r2SCAN run on silver nitrate in No. 160 finished: mean Bader basin volume V_Bader of Ag = 18.5 Å^3, mean Bader basin volume V_Bader of N = 5.6 Å^3, mean Bader basin volume V_Bader of O = 12.3 Å^3